Calculated properties

tin sesquiselenide (space group R3̄c), (101̄1) face, d_slab = 5.8 Å by N12-SX (remark: doubtful: this k-mesh is coarse for a metal) -> EA 4.33 eV
SrCuTaS₄ (space group P2₁/m), (100) face, d_slab = 11.1 Å by DFT (r2SCAN) -> EA 5.14 eV
La₂Zr₂O₅Te₂ (space group I4/mmm), (101) face, d_slab = 8.1 Å by N12 -> EA 2.14 eV
RbCuO₂ (space group Cmcm), (100) face, d_slab = 4.9 Å by hybrid DFT (HSE06) -> EA 1.11 eV
In₂SnO₅ (space group Cmcm), (001) face, d_slab = 5.2 Å by SG4 -> EA 4.52 eV
strontium hexafluorogermanate (space group R3̄m), (112̄0) face, d_slab = 3.6 Å by HSEsol -> EA 2.35 eV
ZnInAsSe (space group R3m), (112̄0) face, d_slab = 12.5 Å by hybrid DFT (HSE06) -> EA 3.93 eV
Ca₂PF (space group Pmmn), (010) face, d_slab = 4.2 Å by hybrid DFT (HSE06) -> EA 1.76 eV
K₂MgH₄ (space group I4/mmm), (001) face, d_slab = 13.4 Å by hybrid DFT (HSE06) -> EA 0.70 eV
Ca₄N₂ClI (space group R3̄m), (112̄0) face, d_slab = 9.2 Å by DFT (r2SCAN) -> EA 1.83 eV
Rb₂CdZn₂S₄ (space group C2/m), (010) face, d_slab = 3.9 Å by r²SCAN+D4 -> EA 1.69 eV
Nb₃AsP₂ (space group Fdd2), (100) face, d_slab = 3.6 Å by DFT (r2SCAN) -> EA 4.31 eV
Ga₃AlBAs₅ (space group Cm), (010) face, d_slab = 7.7 Å by DFT-PBEsol -> EA 4.29 eV
ordered In₀.₅Al₀.₅Se (space group C2/c), (001) face, d_slab = 22.1 Å by DFT (r2SCAN) -> EA 3.99 eV
silver(I) sulfite (space group P2₁/c), (001) face, d_slab = 9.4 Å by mTASK -> EA 1.87 eV
Cu₂InAlS₂Se₂ (space group C2), (100) face, d_slab = 5.5 Å by DFT (LDA) -> EA 3.69 eV
Bi₂Sb₄SeTe₈ (space group C2/m), freestanding sheet, thickness 1 layer by r²SCAN+D4 -> EA 4.29 eV
In2SbBi (space group I-42d), (110) surface, 9.4 Å film by HLE16 -> EA 4.68 eV
LaH₂I (space group R3̄m), freestanding sheet, 2L by optB88-vdW -> EA 3.82 eV
LiTlZnSe₂ (space group C2/m), (110) face, d_slab = 11.6 Å by DFT (r2SCAN) -> EA 3.44 eV
KMnSbI₆ (space group P312), (112̄0) face, d_slab = 7.6 Å by DFT (r2SCAN) -> EA 3.96 eV
CsSnFBr₂ (space group P2₁/m), (010) face, d_slab = 10.9 Å by HISS+SOC -> EA 2.41 eV
MgZn₂O₃ (space group Cc), (010) face, d_slab = 4.8 Å by HISS -> EA 2.72 eV
MgSnAt₄ (space group C2/m), freestanding sheet, thickness 1 layer by HISS+SOC -> EA 3.31 eV